DFT results

Within ωB97X-D3(BJ), gaseous Ir(iPr-amd)(C2H4)⁺ (doublet, cation of: (N,N'-diisopropylacetamidinato)(ethylene)iridium) is found to have a N-Ir-N bond angle of 65 deg.